First-principles data

r²SCAN with HSE06 band edges predicts that the point defect Na<sub>i</sub> in cubic diamond (C) (remark: the carriers may be the host's own; a lower state may be missing; a further charge may be stable) has a highest stable charge q of 1 e and a q<sub>min</sub> (lowest stable charge state) of 0.00 e.
DD-RSH-CAM gives La on W's site in 2H-WSe2 (space group P63/mmc) (remark: this method missed its lab check) a highest stable charge q of 0.00 e.
r²SCAN with HSE06 band edges gives the point defect Mo<sub>Ga</sub> in zincblende GaAs a highest stable charge q of 1 e and a q<sub>min</sub> (lowest stable charge state) of -1 e.
r²SCAN with HSE06 band edges predicts that the point defect P<sub>O</sub> in c-In<sub>2</sub>O<sub>3</sub> (remark: a further charge may be stable; this method missed its lab check) has a highest stable charge q of 5 e and a q<sub>min</sub> (lowest stable charge state) of 0.00 e.
DFT-HSE06 gives the point defect Hf<sub>Ge</sub> in alpha-GeSe (remark: a further charge may be stable) a highest stable charge q of 2 e and a q<sub>min</sub> (lowest stable charge state) of 0.00 e.
r²SCAN with HSE06 band edges predicts that the point defect As<sub>Ga</sub> in monoclinic Ga<sub>2</sub>O<sub>3</sub> (on the 4i site with 6 O neighbours at a mean 2.00 Å) (remark: a further charge may be stable) has a highest stable charge q of 2 e and a q<sub>min</sub> (lowest stable charge state) of 0.00 e.
DFT-HSE06 gives the point defect C<sub>S</sub> in 2H-MoS<sub>2</sub> (space group P6<sub>3</sub>/mmc) (remark: a further charge may be stable) a highest stable charge q of 0.00 e and a q<sub>min</sub> (lowest stable charge state) of -1 e.
DFT-HSE06 gives the point defect Ti<sub>B</sub> in zincblende BP (remark: a further charge may be stable; this method missed its lab check) a highest stable charge q of 1 e and a q<sub>min</sub> (lowest stable charge state) of 0.00 e.